Calculated properties

## AlN, pair made of substitutional beryllium on the aluminum site and substitutional sulfur on the nitrogen site, charge +1, spin 1/2, about Cs symmetry, nucleus: Al with 4 N at 1.89 to 1.90 Å, 1.9 Å from the atom with the most spin
PBEsol on HSE06 geometries results
remark: the isotropic part lacks core polarization
a_iso(²⁷Al): -20.3 MHz
²⁷Al anisotropic hyperfine constant b (A∥ = a + 2b): 0.60 MHz

## α-Al2O3 (R-3c), Ta on Al's site, charge 0, spin 1, about C3 symmetry, nucleus: Al with 6 O at 1.84 to 2.00 Å, 3.5 Å from the atom with the most spin, mean of 3 alike
DD-PBE0 on HSE06 geometries results
remark: the isotropic part lacks core polarization
a_iso(²⁷Al): 9.08 MHz
²⁷Al anisotropic hyperfine constant b (A∥ = a + 2b): 0.78 MHz

## ordered Hf0.5Zr0.5O2 (Pc, #7), pair made of substitutional aluminum on the hafnium site and substitutional fluorine on the oxygen site, polar orthorhombic phase, Hf and Zr in alternate (001) planes, charge +1, spin 1/2, on the O site with 2 Hf and 1 Zr at a mean 2.11 Å, about C1 symmetry, nucleus: Al with 5 O at 1.84 to 1.96 Å, part of the defect, 1.96 Å from the atom with the most spin
HSE06 hybrid DFT results
remark: a lower, rearranged state exists; the isotropic part lacks core polarization
a_iso(²⁷Al): -24.4 MHz
²⁷Al anisotropic hyperfine constant b (A∥ = a + 2b): 0.93 MHz

## anatase (TiO2), pair made of substitutional aluminum on the titanium site and substitutional yttrium on the titanium site, charge -1, spin 1/2, about Cs symmetry, nucleus: Al with 6 O at 1.85 to 2.03 Å, part of the defect, 2.03 Å from the atom with the most spin
DD-PBE0 on HSE06 geometries results
remark: this charge is never the stable one; the isotropic part lacks core polarization
a_iso(²⁷Al): -13.0 MHz
²⁷Al anisotropic hyperfine constant b (A∥ = a + 2b): 0.97 MHz